Calculated properties

Task: estimate the GGA-PBEsol result for MgAgCl3 (R-3).
Answer: B0 44 GPa

Task: estimate the r²SCAN result for AlVO4 (Cmcm, orthorhombic).
Answer: heat of formation -2.8 eV per atom

Task: estimate the GGA-PBEsol result for ordered Mg0.75Hg0.25Te (P-43m, cubic) (pressurized to 6 GPa) (remark: without LO-TO splitting).
Answer: top zone-centre optical mode 310 1/cm

Task: estimate the r²SCAN result for ScSn2 (Cmcm, orthorhombic) (remark: without LO-TO splitting).
Answer: top zone-centre optical mode 218 1/cm

Q: What does SevenNet-l3i5 (machine-learned potential) give for Mn2AlGe (I4mm, tetragonal) (+2% uniaxial deformation along [110], cell otherwise fixed)?
A: The ΔE vs. the undeformed cell is 3.884 meV/atom and the stress along the uniaxial loading direction (positive for tension) is 4.295 GPa.

Task: estimate the HSE result for PbSnZn2Te4 (C2/m, monoclinic).
Answer: heat of formation -0.3 eV per atom

Task: estimate the GGA-PBEsol result for Co4Ga3Ge (P4/mmm, tetragonal).
Answer: min. optical phonon freq. at Γ (imag. as negative) 76.55 1/cm

Q: What does PBEsol+DMFT give for FeRhSi2 (P4/mmm, tetragonal) (fixed FeCoSi2 cell)?
A: The highest long-lived on-site d-electron moment in the paramagnetic (PM) phase is 0.585 Bohr magnetons, the max. instantaneous d moment is 1.642 Bohr magnetons and the quasiparticle mass enhancement 1/Z is 1.700.

Q: What does PET-OMat-S (machine-learned potential) give for ordered Sn0.625Si0.375 (P-43m, cubic)?
A: The heat of formation is 0.1 eV per atom.

Task: estimate the evGW0@r²SCAN result for GaPbO3 (P-31m, trigonal) (fixed AlPbO3 cell).
Answer: computed direct band gap 1.373 eV

Task: estimate the GGA-PBEsol result for In5As4Sb (R3m) (at 0.5 GPa).
Answer: min. optical phonon freq. at Γ (imag. as negative) 26.40 1/cm

Q: What does r²SCAN give for CoNi2Ga (P4/mmm, tetragonal) (-3% uniaxial deformation along [001], cell otherwise fixed)?
A: The net spin moment is 0.5 μB per atom.